DFT results

* Y3U2O10 [C2/m]: r2SCAN+rVV10 (remark: the magnetic order is undecided) net moment 0.07 μB/atom
* Li$_5$Mn$_6$O$_{12}$ [No. 1]: r2SCAN+U net moment 0.00 μB/atom
* Mn$_3$O$_6$W [No. 146]: r2SCAN+U net moment 0.50 μB/atom
* Pd7Au5 [C2/m]: r2SCAN meta-GGA net moment 0.00 μB/atom